Calculated properties

Task: estimate the PET-OMAD-S (machine-learned potential) result for a 2D slab of Mo2S2SeTe (+1.6% biaxial strain in its plane).
Answer: energy relative to the unstrained cell 6.245 meV/atom and mean in-plane stress, positive in tension 1.993 N/m

Q: What does r2SCAN give for tetragonal WO3 (P4/nmm, No. 129) (+2.25% shear strain between [100] and [001])?
A: The energy relative to the unstrained cell is 1.404 meV/atom and the shear stress is 1.399 GPa.

Q: What does r²SCAN+D3(BJ)-ATM give for monoclinic C6H9N3S2 (P2_1, No. 4) (+2.4% biaxial strain in the (001) plane)?
A: The energy relative to the unstrained cell is 0.508 meV/atom and the mean in-plane stress, positive in tension is 0.410 GPa.

Task: estimate the PBEsol result for orthorhombic tridymite (SiO2) (C222_1, No. 20) (+1% uniaxial strain along [100]).
Answer: energy relative to the unstrained cell -0.021 meV/atom and uniaxial stress, positive in tension 0.492 GPa

Task: estimate the CHGNet 0.3.0 (machine-learned potential) result for trigonal Cs2PtF6 (P-3m1, No. 164) (+2.25% shear strain between [1-100] and [11-20]).
Answer: energy relative to the unstrained cell 0.268 meV/atom and shear stress 0.187 GPa

Task: estimate the r2SCAN result for orthorhombic AuRhGeS4 (Imma, No. 74) (-2.25% biaxial strain in the (100) plane) (remark: doubtful: two programs disagree under PBEsol).
Answer: energy relative to the unstrained cell 11.07 meV/atom

Task: estimate the BEEF-vdW result for monoclinic Sn4Si9C (Cm, No. 8) (+0.8% uniaxial strain along [001]).
Answer: energy relative to the unstrained cell 0.593 meV/atom and uniaxial stress, positive in tension 1.099 GPa

Task: estimate the PBEsol result for wurtzite CdSe (P63mc) (+6.75% shear strain between [11-20] and [0001]).
Answer: energy relative to the unstrained cell 5.130 meV/atom and shear stress 0.868 GPa

Task: estimate the PET-OMat-S (machine-learned potential) result for tetragonal Os4FeGa5 (P4/mmm, No. 123) (+0.8% biaxial strain in the (110) plane).
Answer: energy relative to the unstrained cell 1.794 meV/atom and mean in-plane stress, positive in tension 2.506 GPa

Task: estimate the MACE-MPA-0 (machine-learned potential) result for trigonal ZrSiC2 (P3m1, No. 156) (+0.75% biaxial strain in the (0001) plane).
Answer: energy relative to the unstrained cell 0.947 meV/atom and mean in-plane stress, positive in tension 1.507 GPa

Task: estimate the PBEsol result for tetragonal HfAu5Zn4 (P4/mmm, No. 123) (-1% biaxial strain in the (001) plane) (remark: doubtful).
Answer: energy relative to the unstrained cell 1.202 meV/atom

Task: estimate the PET-OMat-S+D3(BJ) (machine-learned potential) result for Sc4SiGeO10 (I-4m2) (+3% shear strain between [110] and [001]).
Answer: energy relative to the unstrained cell 2.825 meV/atom and shear stress 2.359 GPa